Computed values

- 3C-carborundum, Cr substitutional on Si, 3C polytype, charge 0, spin 1, about Td symmetry, nucleus: C with 3 Si at 1.88 Å and 1 Cr at 1.95 Å, 1.95 Å from the atom with the most spin, mean of 4 alike: r2SCAN on HSE06 geometries net spin within the atom's Voronoi cell -0.043 electrons